With r2SCAN+rVV10, we obtain for MnNiV2O7 in C2 (remark: not the ground state; doubtful: it includes the strain energy of another functional's geometry) an excess enthalpy over a mechanical mixture of C2/m Ni$_2$V$_2$O$_7$ and C2/m Mn$_2$V$_2$O$_7$ of -3.713 meV per atom.